HfO2 (hafnium oxide) (Pca2_1, orthorhombic), Ti_Hf-H_i associate, charge -2, spin 1/2, about C1 symmetry, nucleus: O with 1 Ti at 2.12 Å and 3 Hf at 2.13 to 2.23 Å, 2.12 Å from the atom with the most spin by PBEsol on HSE06 geometries (remark: the electron may be partly the host's own) -> ¹⁷O Fermi contact term 3.45 MHz, electron–nuclear dipolar coupling constant T for ¹⁷O (A∥ = A_iso + 2T) -1.90 MHz, nuclear quadrupole coupling constant of ¹⁷O -0.83 MHz, spin-up minus spin-down electron count in the atom's Voronoi cell 0.017 electrons